Simulation summary

At the r2SCAN+rVV10 level, an orthorhombic Cs2GeCl2F2(010) slab (Pnma) shows an E_surf of 0.16 J/m^2.

At the r²SCAN level, a rhombohedral In3Se4(0001) slab (R-3m) shows an E_surf of 0.04 J/m^2.

At the r²SCAN level, a monoclinic GdCr2SbO6(010) slab (Pc) shows an E_surf of 1.04 J/m^2.

According to r²SCAN, a rhombohedral Fe8Sn(22-43) slab (R-3) has an E_surf of 2.04 J/m^2.

At the r²SCAN level, a tetragonal V2Mn5Co2Al3(100) slab (I4mm) shows an E_surf of 2.06 J/m^2.

At the r²SCAN level, a cubic Cs2Zn2(SO4)3(111) slab (P213) (remark: perhaps lowered by a distortion) shows an E_surf of 0.46 J/m^2.

According to GGA-PBEsol, an orthorhombic TaNiB2(210) slab (Pnma) (no spin) has an E_surf of 2.97 J/m^2.

At the r²SCAN level, a trigonal MgBeBN(0001) slab (P-3m1) shows an E_surf of 1.59 J/m^2.